Crystal  System  Method  Remark  Energy of the triplet relative to the singlet [kJ/mol]
gaseous Ni(Me-amd)(HCOO)  Me-amd: N,N'-dimethylacetamidinate  PW6B95-D3(BJ)//ωB97X-D3(BJ)  spin-contaminated  9.0